Simulation summary

[HSE06 on r2SCAN geometries] low-density non-crystalline InGaZnO4 (mass density 4.75 g/cm³), Zn atom (neighbours O at 1.82, 1.88 and 1.91 Å; nearest metal Zn at 3.08 Å; 2.15 Å from the defect) at an O vacancy (charge +1; the missing O was bonded to 1 In and 3 Zn; nearest metals In at 2.1 Å, Zn at 2.1 Å, Zn at 2.4 Å, Zn at 3.0 Å and Zn at 3.1 Å) (remark: a learned potential made the glass; it may ionize in a larger cell; this form is never the stable one in HSE06): net s spin on the atom (in its PAW sphere) = 0.002 electrons, net p spin on the atom (in its PAW sphere) = 0.004 electrons, net d spin on the atom (in its PAW sphere) = 0.007 electrons